Computed values

At the HSE06 level, a (131) slab of FeSbO4 (iron antimonate) (Cmmm) (terminated by O over O and FeSb, from the bulk band edges) shows a valence band maximum below the vacuum level of 7.77 eV.
At the r2SCAN+rVV10 level, the (010) Bi2K4Zn surface (C2221) (terminated by half a layer of K over K2Zn) shows a surface energy σ of 0.28 J m⁻².
At the r2SCAN+rVV10 with HSE06 band edges level, a vacancy on the Pb sublattice (V_Pb) in PbSe (lead selenide) (Cmcm) (growth conditions most conducive to defect formation) (remark: further charges may be stable) shows a ΔHf (EF = E_VBM + Eg/2) of 0.27 eV.
According to r2SCAN+rVV10 with HSE06 band edges, DyKS2 (R-3m) has a p-type pinning energy E_pin(p) − E_VBM of 0.16 eV and an n-type pinning energy below the conduction band minimum of -0.71 eV.
At the r2SCAN+rVV10 level, the (001) Au2BaS2 surface (I41/amd) (terminated by half a layer of Au over BaS2, from the bulk band edges) shows an electron affinity of 2.90 eV.
According to r²SCAN, N on O's site next to a vacancy of O in Cu2O (Pn-3m) has a binding energy Eb for (N_O-V_O)^× from N_O^× + V_O^× (positive means attraction) of 0.01 eV and a binding energy Eb for (N_O-V_O)′ from N_O′ + V_O^× (positive means attraction) of 0.10 eV.
According to r²SCAN, the (110) GeHf2 surface (I4/mcm) (terminated by 2 Hf over Hf) has a work function φ of 3.44 eV.
According to r2SCAN+rVV10, ScP2S6 (R3) has an exfoliation energy (E_exf) of 16.6 meV/Å², an E_exfol/atom of 59 meV atom⁻¹, an exfoliation energy E_exf referenced to a more stable stacking sequence of 17.3 meV/Å², a Fermi-level DOS of the isolated layer of 0.70 per eV per atom and a work function W of the 2D sheet of 6.90 eV.